First-principles data

compound, space group, case, functional, remark, formation energy with Fermi level at valence band top (charge +1) [eV], formation energy with Fermi level at valence band top (charge 0) [eV], formation energy with Fermi level at valence band top (charge -1) [eV]
CsOH·2H₂O, Pca2₁, "point defect Ba_Cs, site 4a at 0.15 0.4 0.39, in the growth that favours it most", r2SCAN with HSE06 band edges, further charges may be stable, -2.50, 2.70, 9.83